DFT results

Calculations on the (010) AlB₂Ga₂P₅ surface [Cm] (thickness t = 3.5 Å) with HISS yield a calculated direct band gap of 2.790 eV.